Formula, Symmetry, Method, Remark, Net magnetic moment [μB/atom]
gamma-InSe, R3m, r2SCAN+rVV10, -, 0.00
Ca3(BO3)P, P63/mmc, r2SCAN, -, 0.00
In3AlO6, R-3, HSE06, -, 0.00
Tb6ScS8, Fm-3m, r2SCAN, 4f moments left out, 0.00
Pr4N3, R-3m, PBEsol, 4f moments left out, 0.06
Cu2ZnGa, Fm-3m, r2SCAN, -, 0.00
SrCa3Sn4O12, Pm, HSE06, -, 0.00
SrCa2Zn4, Immm, LDA, -, 0.00
monoclinic zinc diarsenide, -, r2SCAN+rVV10, -, 0.00
Y2AgAl3, Cm, PBEsol, -, 0.00
Ge3Te4, Fd-3m, r2SCAN, -, 0.00
Al9CrO12(BO3)2, P1, r2SCAN+U, the magnetic order is undecided, 0.10